TPSS predicts that VSe (P63/mmc) (-2.4% (0001) biaxial strain) (remark: not the ground state) has a magnetic moment of 1.34 μB per atom.

PBEsol+SOC predicts that SrRhO3 (Imma) has a magnetic moment of 0.17 μB per atom.